1. intermediate species in the vapor-phase ligand exchange of WOF4 with AlH3 producing WH(O)F3 and AlH2F, singlet, with both the old and the new bonds: ωB97X-V r(W–Al) for the extra bond linking the two reactants 3.03 Å, order of the additional tungsten-aluminum bond between the two reacting species from Mayer analysis 0.16, q_Hirshfeld (first reactant fragment) -0.08 e